Simulation summary

We ran BLYP on Ba1 Pb1 Sn1 Te3 (No. 12) (remark: doubtful: it includes the strain energy of another functional's geometry) and found that its ΔH_mix relative to BaPb2Te3 (P-3m1) and BaSn2Te3 (P-3m1) is 0.718 meV per atom.